First-principles data

When RuSbAs in Pmn2$_1$, #31 (at the lattice parameters of NiSbAs) is calculated with GGA-PBEsol (remark: without LO-TO splitting), the highest optical phonon frequency at Γ is 311 1/cm.